First-principles data

Hg2ZnTe3 in Cc, electrons by HSE06 with spin–orbit coupling → largest ratio of power factor to scattering time at 300 K 0.71 ×10¹⁰ W/(m K² s), largest ratio of power factor to scattering time at 600 K 2.0 ×10¹⁰ W/(m K² s), largest ratio of power factor to scattering time at 900 K 3.8 ×10¹⁰ W/(m K² s)
barium trisulfide in P2<sub>1</sub>2<sub>1</sub>2 by r2SCAN with spin–orbit coupling (remark: The undoped crystal's own electrons and holes change the coefficient by 10 μV/K or more up to 10¹⁸ per cm³ at 900 K, and the second set's often at heavier doping and lower temperature too. Those values hang on the gap, and on giving electrons and holes the same relaxation time. r2SCAN usually makes a gap too narrow. HSE06 gives these bands a gap of 1.98 eV) → undoped thermopower at 900 K with ∇T along a -177 uV/K, Seebeck coefficient S<sub>b</sub> of the undoped material at 900 K -625 uV/K, c-axis Seebeck coefficient α<sub>c</sub> (undoped, T = 900 K) -530 uV/K
Ag<sub>2</sub>NiGaF<sub>8</sub> in P2/m by DFT-HSE06 → ε<sub>∞</sub> 4.27, refr. index 2.07, birefringence δ 1.244, sub-bandgap reflectance 0.121, clamped-ion polarisability 20.0 Å³ per formula unit
Y<sub>2</sub>PtN<sub>2</sub> in I4/mmm by DFT-r2SCAN → E<sub>f</sub> -1.62 eV atom⁻¹
half-Heusler FeZrTe, T = 600 K by DFT-r2SCAN → phonon frequency at 50% of cumulative κ<sub>lat</sub> (grain size 100 nm) 119 1/cm, phonon frequency at 90% of cumulative κ<sub>lat</sub> (grain size 100 nm) 191 1/cm
Ni<sub>2</sub>FeRhO<sub>6</sub> in R3, T = 600 K by r2SCAN+U → third-order force as a percentage of the second-order force for classical thermal displacements 22, percentage of the inverse lifetime of heat-carrying phonons due to four-phonon collisions 6, percentage contribution of tunneling to thermal conductivity 8
half-Heusler TiRhSb in F-43m by DFT-r2SCAN → temperature coefficient of the band gap at 300 K -0.20 meV/K, band gap ZPR -40 meV, vibrational correction to the energy gap at 300 K including zero-point motion -79 meV, change in band gap from 0 to 300 K -39 meV, average electronic contribution to the dielectric constant 17.30
Rb<sub>2</sub>CuTaSe<sub>4</sub> in Fddd, T = 300 K by r2SCAN+rVV10 → κ<sub>L</sub> along a in a single 100 nm grain 1.1 W/(m·K), lattice thermal conductivity along the b axis within a single 100 nm grain 0.43 W/(m·K), lattice thermal conductivity along the c axis within a single 100 nm grain 0.28 W/(m·K)
CaAuSb in P6<sub>3</sub>mc by r2SCAN with spin–orbit coupling (remark: The undoped crystal's own electrons and holes change the coefficient by 10 μV/K or more up to 10²⁰ per cm³ at 300 K, up to 10²⁰ at 600 K and up to 10²⁰ at 900 K, and the second set's often at heavier doping and lower temperature too. Those values, of which some even have their sign reversed, hang on the overlap, and on giving electrons and holes the same relaxation time. r2SCAN can close a real gap) → intrinsic thermopower at 300 K 12 uV/K, intrinsic thermopower at 600 K -13 uV/K, intrinsic thermopower at 900 K -23 uV/K
Ba<sub>2</sub>CrNbS<sub>6</sub> in C2/m by DFT-r2SCAN → E<sub>f</sub> -1.64 eV atom⁻¹
tin hexaselenohypodiphosphate in P2<sub>1</sub>/c by r2SCAN+rVV10 → averaged Sn self-IFC 43 N/m, averaged P self-IFC 284 N/m, averaged Se self-IFC 109 N/m
MnCr<sub>2</sub>Se<sub>3</sub>S in Cm by DFT-r2SCAN → c<sub>V</sub>(298 K) 0.379 kJ/(kg K)
Er2Be2GeO7 in P-421m, at 600 K by DFT-r2SCAN → lattice contribution to the thermal conductivity 2.5 W/(m·K), isotopically pure lattice thermal conductivity 2.5 W/(m·K), lattice thermal conductivity at a grain size of 100 nm 2.0 W/(m·K), phonon thermal diffusivity 0.72 mm²/s, volumetric specific heat at constant volume 3.45 MJ/(m³ K), heat-capacity-weighted anharmonic phonon linewidth as a percentage of frequency 5.2
stannite copper magnesium tin sulfide by HSE06 with spin–orbit coupling → undoped thermopower at 900 K with ∇T along a -419 uV/K, c-axis Seebeck coefficient α<sub>c</sub> (undoped, T = 900 K) -493 uV/K
stannite-type Cu<sub>2</sub>FeGeSe<sub>4</sub> by DFT-r2SCAN → averaged Cu self-IFC 70 N/m, averaged Fe self-IFC 113 N/m, averaged Ge self-IFC 178 N/m, averaged Se self-IFC 135 N/m
Nb<sub>4</sub>AuIn in Cmmm by DFT-r2SCAN → electron-phonon coupling parameter λ<sub>ep</sub> 0.45, proportion of the total e-ph coupling strength λ carried by the three lowest-lying branches 13 %, T<sub>c</sub> 0.69 K, anisotropic T<sub>c</sub> 0.81 K, superconducting transition temperature from the McMillan formula 0.79 K, critical temperature T<sub>c</sub> estimated with the Allen–Dynes equation 0.81 K